AgSrAs (space group P6_3/mmc) by r²SCAN -> density 6.02 g/cm³, ΔE vs. competing phases -64 meV per atom
SnCrSbO6 (space group P4_2nm) by r²SCAN+U -> density 6.38 g/cm³, ΔE vs. competing phases -4 meV per atom